Computed values

PBEsol+DMFT run on Mo2WIn3O12 [C2/m], on the lattice of Mo2WAl3O12 finished: highest long-lived on-site d-electron moment in the paramagnetic (PM) phase = 0.287 μB, max. d-shell μ_inst = 1.554 μB, quasi-particle mass in units of the bare band mass = 1.401
PBEsol+DMFT run on cubic Mn₃Ga [Fm-3m], +1% biaxial strain in the (111) plane finished: highest long-lived on-site d-electron moment in the paramagnetic (PM) phase = 2.321 μB, max. d-shell μ_inst = 2.831 μB